Simulation summary

| crystal | space group | method | bulk modulus [GPa] |
|---|---|---|---|
| MgZr₂ | R3̄m, no. 166 | r2SCAN | 72 |
| La₂HfSe₅ | Pnma, no. 62 | r2SCAN+rVV10 | 75 |
| Gd₇Ni₈SbO₁₆ | P1̄, no. 2 | r2SCAN | 110 |
| Nb₇Rh | R3̄m, no. 166 | r2SCAN | 190 |